DFT results

We ran GFN1-xTB (tight binding) on In5P2As3 [R3m] and found that its bulk elastic modulus is 59 GPa.
We ran DFT (PBE) on zinc-blende SiGe and found that its bulk elastic modulus is 75 GPa.
When C15 Laves phase BaPd2 [Fd-3m] is calculated with PET-OMat-S (machine-learned potential), the bulk elastic modulus is 70 GPa.
When In4P2AsN [R3m] is calculated with SevenNet-l3i5 (machine-learned potential), the bulk elastic modulus is 61 GPa.